First-principles data

RPBE predicts that the fcc Ir Σ83(119)[1-10] STGB (remark: the same calculation in r2SCAN missed its lab check) has a grain-boundary energy, γ_GB of 1.599 J m-2. RPBE predicts that the Σ77 (8-23)[11-2] symmetric tilt grain boundary in bcc W (remark: the same calculation in r2SCAN missed its lab check) has a grain-boundary energy, γ_GB of 2.524 J m-2. PBEsol gives the Σ5 (740)/(810)[001] asymmetric tilt grain boundary in fcc Cu (remark: the same calculation in r2SCAN missed its lab check) a grain-boundary energy, γ_GB of 1.064 J m-2. r2SCAN gives the Σ9(221)[1-10] symmetric tilt GB in fcc Al (remark: this method missed its lab check) a grain-boundary energy γ_GB of 0.585 J m-2 and an excess volume per unit interface area of 0.42 Å. RPBE predicts that the Σ55 (756)[11-2] symmetric tilt grain boundary in bcc Mo (remark: the same calculation in r2SCAN missed its lab check) has a grain-boundary energy, γ_GB of 1.885 J m-2. RPBE gives CsCl-type RuAl with a Σ19 (116)[1-10] symmetric tilt grain boundary (remark: not checked against measurements) a grain-boundary energy, γ_GB of 1.402 J m-2. RPBE gives the asymmetric 61.9° grain boundary (1 -5 5)/(-7 -1 1) (Σ17) in CsCl-type IrAl (remark: not checked against measurements) a grain-boundary energy γ_GB of 1.39 J m-2.